First-principles data

The (100) surface plane of calcium iridium platinum silicide CaIrPtSi2 (space group P4/nmm) (8.2 Å thick film) was studied in DFT-PBEsol, where its near-Fermi-level density of states (DOS, window half-width ≈ 0.2 eV) equals 0.528 states/eV per atom.
Within HSEsol, the (110) surface plane of HfCoNiIn intermetallic (space group F-43m) (6.6 Å thick film) is found to have a near-Fermi-level density of states (DOS, window half-width ≈ 0.2 eV) of 0.270 states/eV per atom, an electron spin polarization in an energy window around EF of 9.43 % and a largest local magnetic moment (spin contribution) of 1.693 Bohr magnetons.
Within DFT-HSE06, the (100) surface plane of strontium tin sulfide Sr2SnS3 (space group C2/c) (12.6 Å thick film) is found to have a CBM depth below vacuum of 1.4 eV.
The (100) surface of CaRu2GeAs (space group I4mm) (4.2 Å film) was studied in DFT-r2SCAN, where its mean NN distance equals 2.527 Å, its slab thickness between the outermost nuclei equals 2.776 Å and its minimum atomic pair distance r_min equals 2.430 Å.
B2CoO4 (space group C2/c) was studied in DFT-HSE06 (remark: not the ground state), where its calculated maximum bandgap in the neighbourhood of the Fermi energy equals 3.959 eV, its calculated HOMO-LUMO energy gap ΔEHL equals 3.959 eV and its largest local magnetic moment (spin contribution) equals 2.710 Bohr magnetons.
A lead-for-indium substitution in titanium indium nitride Ti3InN (space group C2/m) (1/6 substitution) was studied in r2SCAN+SOC (remark: doubtful: it includes the strain energy of another functional's geometry), where its substitutional energy equals 0.3 eV.
WRu5 intermetallic (space group P-62m) was studied in HSE12s, where its near-Fermi-level density of states (DOS, window half-width ≈ 0.2 eV) equals 0.603 states/eV per atom.
Within HISS, AsCdPSi (space group I212121) is found to have a calculated band-gap energy of 2.1 eV.
Within DFT-HSE06, the (110) surface of RhCo4Ga5 (space group P4/mmm) (8.2 Å film) (remark: doubtful: it includes the strain energy of another functional's geometry) is found to have a γ_surf of 1.1 J/m2.
Within HISS, the lithium gallium oxide LiGaO2 (space group I-42d) is found to have a calculated direct gap Eg,dir of 6.041 eV. Experimentally, LiGaO2 (Pna21) has a band gap of 5.2 eV.
Within DFT-r2SCAN, a neutral Mg vacancy (4-fold site) in Mg5Zn2In (space group Fmmm) (32-atom cell) is found to have a mean radial displacement of the defect's first coordination shell (positive outward) of -0.092 Å and a largest displacement magnitude among host-lattice atoms of 0.133 Å.
Within rMS-RPBEl, La4AgAu3 intermetallic (space group Pm) (remark: doubtful: it includes the strain energy of another functional's geometry) is found to have a mixing energy relative to LaAu and LaAg in the Pnma structure of -3.392 meV/atom.
The (001) surface plane of PdCu2 intermetallic (space group I4/mmm) (13.4 Å thick film) was studied in DFT (LDA) (remark: doubtful: it includes the strain energy of another functional's geometry), where its γ_surf equals 2.1 J/m2.
The (101) surface plane of lanthanum cobalt arsenide LaCo2As2 (space group I4/mmm) (3.7 Å thick film) was studied in optB86b-vdW, where its calculated band-gap energy equals 0.0 eV.
Sb4Sc5Se (space group Immm) was studied in DFT-HSE06, where its near-Fermi-level density of states (DOS, window half-width ≈ 0.4 eV) equals 0.227 states/eV per atom.
Within r2SCAN+SOC, a tungsten-for-copper substitution in Cu3Sn intermetallic (space group P63/mmc) (1/18 substitution) (remark: doubtful) is found to have a substitutional energy of 2.2 eV.